We ran r²SCAN ΔSCF on r²SCAN+rVV10 geometries on a C atom (in C2H5Zn; bonded to 3 H and C) of the adsorbed product of the step ZnEt2 → ZnEt* + Et* on bare (110) face of InP (adsorbed at a surface density of 0.68 × 10¹⁴ per cm²) (remark: not checked against measurements; the product may have lower forms) and found that its ΔBE(C 1s) relative to the C bonded to 3 H and C in gaseous diethylzinc is -0.73 eV, its initial-state part of the C 1s shift (relative to C bonded to 3 H and C in gaseous ZnEt2) is 0.69 eV and its core-hole screening (final-state) term of the C 1s binding energy shift w.r.t. C with 3 H and one C neighbors in gas-phase DEZ is -1.42 eV.
We ran r²SCAN+rVV10 on a single Ru adatom on Cu(100) with Sn in a quarter of its top layer (remark: this method missed its lab check on metal adatoms; a lower site may have been missed; the added element's arrangement is assumed; one such structure, met by chance) and found that its adsorption energy from the free atom, once it has entered or rearranged the surface is -5.440 eV.